Computed values

With GGA-PBEsol, we obtain for the band of the rock of CH3 bonded to C (mixed with the skeletal bend at Mo bonded to four N; the 4th highest in wavenumber of 4 such; one mode per cell) at the reacting site after the step N-H* + Mo(NtBu)2(NMe2)2 → N-Mo(NtBu)2(NMe2)* + HNMe2 on (0001) face of beta-Si₃N₄ carrying 6.0 NH₂ sites and 6.0 NH sites per nm² (1.5 nm² cell) (remark: such values missed their lab check in r2SCAN+rVV10; the product may have lower forms; less sure, as it couples to atoms that were held) a harmonic wavenumber of 297 cm-1.
Calculations on an O atom (neighbours Ga at 1.82 Å (which has 4 O), Zn at 1.89 Å (4 O), Zn at 1.96 Å (4 O)) in a-GaZnO (Ga:Zn = 1:1) (defect-free, quenched sample 4, 1 eV broadening, energy scale calibrated to ZnO's measured peak) with LAK with a full core hole on r²SCAN geometries (remark: not checked against measurements; a learned potential made the glass) yield a peak cross-section of the O K-edge absorption (1st of 4 peaks) of 0.98 Mb, a peak cross-section of the O K-edge absorption (2nd of 4 peaks) of 0.95 Mb, a peak cross-section of the O K-edge absorption (3rd of 4 peaks) of 0.39 Mb and a peak cross-section of the O K-edge absorption (4th of 4 peaks) of 0.45 Mb.
With GGA-PBEsol, we obtain for polar orthorhombic (Pca21) Hf₀.₅Zr₀.₅O₂ with Al on 6.25% of the cation sites and P on 6.25% of the cation sites (stress-free, one quasi-random Hf14Zr14Al2P2O64 cell, single domain, axis 1 the long one and 3 along the polarization as counted from fluorite) (remark: not checked against measurements) an elastic constant C44 of 73 GPa, an elastic constant C55 of 67 GPa and an elastic constant C66 of 84 GPa.
Calculations on an ordered monolayer of the thiol C6H6S (R-SH → RS* + ½ H2, R = phenyl) on Ti(0001) (clean surface) with r²SCAN+rVV10 on rev-vdW-DF2 geometries (remark: this kind of calculation missed its lab check; r2SCAN+rVV10's magnetism here may be an artefact; at one density or more, a ring has leant over, and binds through its carbons; at one density or more, without spin, though the layer may be magnetic; at one density or more, a packing with broken molecules is lower, so the layer may not last) yield a packing density with the lowest energy per molecule (out of 3.37, 3.85 and 4.49) of 3.85 molecules/nm².
With ωB97X-D3(BJ), we obtain for the gas-phase oxidative addition NbCp(CO)3 + Si2H6 → Nb(SiH3)2Cp(CO)3 a reaction entropy at 298 K and 1 bar of -177.8 J/(mol K) and a zero-point contribution to the reaction enthalpy of 10.9 kJ/mol.
With r²SCAN+rVV10, we obtain for the band of the antisymmetric C-H stretch of CH3 bonded to N (the higher in wavenumber of 2 such; 6 modes per cell) at the reacting site after the step Hf(NEtMe)4 → Hf(NEtMe)3* + NEtMe* on clean germanium (100) surface with p(2×2) dimer buckling (1.3 nm² cell) (remark: the product may have lower forms) a harmonic wavenumber of the band's lowest mode of 3042 cm-1, a harmonic wavenumber of the band's highest mode of 3109 cm-1, a harmonic wavenumber (as seen by a field normal to the surface) of 3061 cm-1 and a harmonic wavenumber (as seen by a field parallel to the surface) of 3052 cm-1.
With r2SCAN meta-GGA, we obtain for magnesium on the silicon sublattice at the Si core of a basal 90° Shockley partial in CSi [P6₃mc] (4H polytype, Burgers vector 1/3⟨1-100⟩, line along ⟨11-20⟩, glide plane (0001), core structure: glide set, with the double-period reconstruction, one defect per 12.3 Å of line) a distance from Mg to its nearest atom (at the core, charge 0) of 2.04 Å, a Löwdin charge of Mg (at the core, charge 0) of 1.57 e, a distance of its best site from the core's centre (charge 0) of 0.6 Å and an excess Voronoi volume of its best site in the clean core (charge 0) of 11.1 %.
Calculations on an O atom (bonded to 4 Zn; 2.85 Å from the defect) at an O vacancy holding one H (charge -1; as H on metal; the missing O was bonded to 1 Ga and 2 Zn; nearest metals Ga at 1.5 Å, Zn at 1.5 Å, Zn at 1.9 Å, Zn at 3.1 Å and Zn at 3.2 Å) in a-GaZnO (Ga:Zn = 1:5) with r2SCAN meta-GGA (remark: such values missed their lab check; a learned potential made the glass; it may ionize in a larger cell; metals trap two of the electrons, and in HSE06 such forms are almost never as stable as charge +1) yield a quadrupole coupling C_Q of ¹⁷O of 4.80 MHz and a field-gradient asymmetry η of 0.47.
Calculations on the reaction HBr(g) → Br(surface) + 1/2 H2(g) on initially bare Rh(111), after adsorbing 4.0 Br per nm² (0.75 nm² cell) with r²SCAN+rVV10 (remark: this method missed its lab check; r2SCAN+rVV10's magnetism here may be an artefact) yield a mean reaction energy (from zero up to this coverage) of -1.88 eV.
With r²SCAN+rVV10, we obtain for a wurtzite Al₀.₆₇Sc₀.₃₃N(0001) capacitor with short-circuited Al(111) electrodes (8 cation planes thick, ordered alloy with zigzag chains of the rarer cation, fcc Al strained to fit the film, abrupt single-domain model, polarized from bottom to top, with one N moved from the film's outermost layer into the electrode at the top interface, one per 55 Å², neutral cell, planes counted from the interface that the polarization points away from) (remark: not checked against measurements; an electrode reconstructed) an out-of-plane polar cation-anion offset in cation plane 1 of 0.48 Å, an out-of-plane polar cation-anion offset in cation plane 2 of 0.50 Å, an out-of-plane polar cation-anion offset in cation plane 3 of 0.51 Å, an out-of-plane polar cation-anion offset in cation plane 4 of 0.50 Å, an out-of-plane polar cation-anion offset in cation plane 5 of 0.50 Å and an out-of-plane polar cation-anion offset in cation plane 6 of 0.50 Å.
With PBE0-D3(BJ)/SMD//B3LYP-D4, we obtain for the scission of the germanium–oxygen bond in Ge(OH)F₂-OSiH₃ (a molecular model for the oxide of SiGe) by H₃PO₄ in water (3 further explicit waters, etchant at 1 mol/L, associative path) (remark: this method missed its lab check) a Gibbs energy of the fourth intermediate relative to the separated reactants (adduct, 25 °C) of 7.0 kJ/mol, a Gibbs energy of the fifth transition state relative to the separated reactants (Ge-O breaks, 25 °C) of 17.7 kJ/mol and a Gibbs energy of the product complex relative to the separated reactants (25 °C) of 3.2 kJ/mol.
With HSE06 hybrid DFT, we obtain for the complex formed by antisite phosphorus on the indium sublattice and a magnesium dopant on an indium site (P_{In}–Mg_{In}) in ZB InP (in its lowest form at each charge) a relaxation volume (charge +1, Fermi level at the valence band top) of -18.0 Å³, a relaxation volume (charge +1, Fermi level at the conduction band bottom) of -3.8 Å³, a slope of the formation energy with tensile biaxial strain in the (001) plane (charge +1, Fermi level at the valence band top, minimum over orientations) of 61 meV/%, a slope of the formation energy with tensile biaxial strain in the (001) plane (charge +1, Fermi level at the valence band top, maximum over orientations) of 78 meV/%, a slope of the formation energy with tensile strain under uniaxial stress along [110] (charge +1, Fermi level at the valence band top, minimum over orientations) of 26 meV/% and a slope of the formation energy with tensile strain under uniaxial stress along [110] (charge +1, Fermi level at the valence band top, maximum over orientations) of 39 meV/%.